Simulation summary

1. ScCu2N2Cl (space group P-6m2), (11-20) surface, slab thickness = 9.5 Å: AM05 (remark: doubtful: it includes the strain energy of another functional's geometry) surface energy per unit area 0.61 J/m²
2. orthorhombic BaCl2 (space group Pnma), (001) surface, 9.4 Å film: PBEsol surface energy per unit area 0.27 J/m²
3. Ge2Sb2Se5, neutral Sb_Ge defect in a sheet, simulation box of 36 atoms: rev-vdW-DF2 E_vac − EF 4.39 eV
4. AuInSn (space group R-3m), (0001) surface, 7.6 Å film: PBEsol average nearest-neighbor distance 2.832 Å, slab thickness between the outermost nuclei 5.650 Å, separation of the closest pair of atoms 2.812 Å
5. Li15Si4 (space group I-43d), neutral Li vacancy (13-fold site), 38-atom cell, Li-rich: PET-OMAD-S (machine-learned potential) formation energy 1.16 eV
6. Ga2Al3P2As3 (space group R3m), (11-20) surface, slab thickness = 7.9 Å: PBE IP 5.41 eV
7. AsPTe3, neutral V_Te defect (next to 3 P) in a sheet, simulation box of 30 atoms: PBE (remark: doubtful: the k-mesh, or the interpolation on it, may be too coarse) E_vac − EF 3.95 eV
8. Mo2Te3S (space group Cm), nanosheet, 2-layer-thick film: HSE06@PBE (remark: doubtful) EA 4.17 eV
9. L12 Pd3Au, (111) surface, slab thickness = 4.5 Å: PBEsol electronic density of states near the Fermi level (within about 0.2 eV) 1.648 states/eV per atom
10. NiPdSi (space group F-43m): PBE electronic density of states near the Fermi level (within about 0.2 eV) 0.656 states/eV per atom, average Fermi velocity 4.733 10⁵ m/s
11. SnSi4C5 (space group P3m1), neutral V_Sn defect, simulation box of 40 atoms: PBEsol (remark: doubtful: the moment doesn't fit the electron count, so bands are partly filled on this k-mesh) net spin magnetization integrated over the cell 1.127 μ_B, largest on-site spin moment 0.338 μ_B
12. WMoSSe3 (space group P3m1), with -2% equibiaxial strain applied parallel to (0001): PBE+D3(BJ) lattice constant a 3.180 Å, lattice constant c 12.70 Å
13. SrCa2F6 (space group P-3m1), (10-10) surface, slab thickness = 13.6 Å: r²SCAN IP 7.38 eV
14. zinc-blende BeS (space group F-43m): PBE lattice constant a 4.877 Å, density 2.352 g/cc, average nearest-neighbor distance 2.112 Å, avg. distance from S to its 4 NNs 2.112 Å [experiment: a = 4.865 Å (sphalerite, 298 K), density = 2.36 g/cm³ (cubic, 298 K)]
15. α-Ti (space group P6_3/mmc), (0001) surface, slab thickness = 11.6 Å: MACE-MPA-0 (machine-learned potential) surface energy per unit area 1.87 J/m² [experiment: Ti (P63/mmc): mean surface energy = 1.7 J/m²]
16. cotunnite-type CaH2, (100) surface, slab thickness = 8.9 Å: PBE IP 5.43 eV
17. TaMoS3Se (space group P3m1): PBEsol (remark: doubtful) electronic density of states near the Fermi level (within about 0.4 eV) 0.344 states/eV per atom
18. SnSi2HfO8 (space group Pmmm): PBEsol density 6.593 g/cc, average nearest-neighbor distance 1.850 Å, lattice constant a 2.956 Å, b-axis length 6.324 Å, lattice constant c 6.485 Å, avg. distance from Sn to its 6 NNs 2.044 Å
19. ZrSnSe2S2 (space group P2/m), nanosheet, 3-layer-thick film: PBE+D3(BJ) (remark: doubtful) E_vac − EF 6.00 eV
20. Fe (space group I4/mmm), neutral O_i defect, simulation box of 32 atoms: PBE maximum change in position of a host atom 0.154 Å
21. Ga5P2As2Sb (space group I-4m2), (100) surface, slab thickness = 8.0 Å: PBEsol IP 4.64 eV
22. Cd2HgTe3 (space group I-4m2), (100) surface, slab thickness = 4.7 Å: HSE06@PBE EA 3.54 eV
23. SnSi2Ge3 (space group P3m1), neutral V_Si defect (site 2 of 4), 48-atom supercell, elemental reference states: LDA formation energy 2.47 eV
24. Sn2S3Se, Zr_Sn defect (next to 5 S and 1 Se) in a sheet, site fraction 1/12: PBEsol EA 5.54 eV